Computed values

B3N2Sb (#157) by revPBE -> calculated band gap 0.97 eV